BaV<sub>8</sub>O<sub>21</sub> [#2], W dopant on a vanadium site (W<sub>V</sub>), 2i site, fractional coordinates 0.46, 0.18, 0.08, growth regime where this defect forms most readily | r2SCAN with HSE06 band edges (remark: further charges may be stable) | charge-state +1 formation energy (E<sub>F</sub> at the VB maximum) -2.10 eV | charge-state 0 formation energy (E<sub>F</sub> at the VB maximum) 0.21 eV
Cu2Te2Se5 [C2/m] | r2SCAN+SOC (remark: The undoped crystal's own electrons and holes change the coefficient by 10 μV/K or more up to 10²¹ per cm³ at 300 K, up to 10²¹ at 600 K and up to 10²¹ at 900 K, and the second set's often at heavier doping and lower temperature too. Those values hang on the overlap, and on giving electrons and holes the same relaxation time. r2SCAN can close a real gap) | S<sub>undoped</sub>(300 K) with DOS scattering 5 uV/K | S<sub>undoped</sub>(600 K) with DOS scattering 7 uV/K | S<sub>undoped</sub>(900 K) with DOS scattering 2 uV/K
La<sub>2</sub>YNi [#62] | r2SCAN meta-GGA | EFG tensor eigenvalue V<sub>zz</sub> for Ni 5.32 ×10²¹ V/m² | asymmetry parameter of the electric field gradient at Ni 0.39 | magnitude of the Ni quadrupole coupling constant 20.8 MHz | highest ν<sub>NQR</sub>(Ni) 10.7 MHz
AlAsO<sub>4</sub> [#82], temperature: 300 K | r2SCAN meta-GGA | a-axis lattice thermal conductivity of a single 100 nm grain 12 W m-1 K-1 | single-grain lattice thermal conductivity κ<sub>l</sub> (b axis, 100 nm grain) 12 W m-1 K-1 | κ<sub>L</sub> along c in a single 100 nm grain 6.7 W m-1 K-1
Cu2CdSnTe2Se2 [Fmm2] | r2SCAN+rVV10 | max. phononic bandgap width 6 1/cm
LaAuAl<sub>5</sub> [#123], 197Au Mössbauer spectrum | r2SCAN meta-GGA | quadrupole splitting (QS) at the Au site 0.03 mm/s
VCo<sub>4</sub>Zn<sub>3</sub> [#139] | r2SCAN+SOC | magnetic anisotropy energy density 1.02 MJ/m³ | E<sub>MCA</sub> 0.15 meV per magnetic atom
Nb<sub>2</sub>PdAu [#123], 197Au Mössbauer spectrum | r2SCAN meta-GGA | quadrupole splitting (QS) at the Au site -1.17 mm/s | EFG tensor eigenvalue V<sub>zz</sub> for Au -11.0 ×10²¹ V/m² | asymmetry parameter of the electric field gradient at Au 0.00
ScSbTe<sub>3</sub> [#62], electrons | HSE06+SOC | thermoelectric power (TEP) at 300 K with doping of 1e+21 per cubic centimetre -6 uV/K
La<sub>2</sub>Ir<sub>2</sub>AsPO<sub>2</sub> [#99] | r2SCAN meta-GGA | EFG tensor eigenvalue V<sub>zz</sub> for Ir -4.76 ×10²¹ V/m² | asymmetry parameter of the electric field gradient at Ir 0.06 | magnitude of the Ir quadrupole coupling constant 94.0 MHz | highest ν<sub>NQR</sub>(Ir) 47.0 MHz
MnPt<sub>2</sub>Zn<sub>6</sub> [#12] | r2SCAN+SOC | orbital magnetic moment of manganese with spins along [2 0 −1] 0.012 Bohr magnetons | orbital magnetic moment of platinum with spins along [2 0 −1] 0.024 Bohr magnetons | Mn orbital magnetic moment (spin quantization axis along b) 0.008 Bohr magnetons | Pt orbital magnetic moment (spin quantization axis along b) 0.036 Bohr magnetons
Ba<sub>5</sub>P<sub>3</sub> [#193] | r2SCAN+rVV10 | electron effective mass m* 0.67 m_0
NbCrPt<sub>2</sub> [#123] | r2SCAN meta-GGA | EFG tensor eigenvalue V<sub>zz</sub> for Pt -3.01 ×10²¹ V/m² | asymmetry parameter of the electric field gradient at Pt 0.34
VNi<sub>3</sub>Ga<sub>2</sub> [#123] | r2SCAN+SOC | magnetic anisotropy energy density -0.095 MJ/m³ | E<sub>MCA</sub> -0.043 meV per magnetic atom
Sc2Co2Cu [P4/mbm] | r2SCAN meta-GGA | spin-wave stiffness 1520 meV Å² | exchange stiffness parameter 12 pJ/m
K<sub>3</sub>VO(CO<sub>3</sub>)(O<sub>2</sub>)<sub>2</sub> [#8], temperature: 300 K | r2SCAN meta-GGA | percent of heat-carrying phonon scattering due to four-phonon processes 15 | 100 × κ<sub>C</sub>/(κ<sub>P</sub> + κ<sub>C</sub>) 23
Rb<sub>2</sub>HgNpBr<sub>6</sub> [#146] | r2SCAN+U | EFG tensor eigenvalue V<sub>zz</sub> for Hg 1.29 ×10²¹ V/m² | asymmetry parameter of the electric field gradient at Hg 0.00 | magnitude of the Hg quadrupole coupling constant 12.1 MHz | highest ν<sub>NQR</sub>(Hg) 6.05 MHz
Ba3YPd2O9 [P63/mmc] | r2SCAN meta-GGA | spin-wave stiffness 252 meV Å² | exchange stiffness parameter 0.42 pJ/m
HfTiAgAu [P4mm] | r2SCAN meta-GGA | EFG tensor eigenvalue V<sub>zz</sub> for Hf 10.5 ×10²¹ V/m² | magnitude of the Hf quadrupole coupling constant 860 MHz | highest ν<sub>NQR</sub>(Hf) 184 MHz
KGdPdO<sub>3</sub> [#12] | r2SCAN+SOC | orbital moment μ<sub>L</sub> of Gd for spins parallel to [0.02 0 1] 0.018 Bohr magnetons | Gd orbital magnetic moment (spin quantization axis along b) 0.016 Bohr magnetons
AuAsS [Pca21] | GW (G₀W₀@r2SCAN) | calculated band-gap energy 0.85 eV
CsRbHgF6 [P3m1] | r2SCAN meta-GGA | EFG tensor eigenvalue V<sub>zz</sub> for Hg 4.57 ×10²¹ V/m² | asymmetry parameter of the electric field gradient at Hg 0.01 | magnitude of the Hg quadrupole coupling constant 42.8 MHz | highest ν<sub>NQR</sub>(Hg) 21.4 MHz
La<sub>2</sub>Te<sub>5</sub> [#63] | r2SCAN+rVV10 | visible light transmittance of a 10 nm film 60 %
Sc<sub>4</sub>PtAgAu<sub>2</sub> [#166] | r2SCAN meta-GGA | EFG tensor eigenvalue V<sub>zz</sub> for Pt 6.46 ×10²¹ V/m² | asymmetry parameter of the electric field gradient at Pt 0.00 | EFG tensor eigenvalue V<sub>zz</sub> for Au 2.61 ×10²¹ V/m² | asymmetry parameter of the electric field gradient at Au 0.00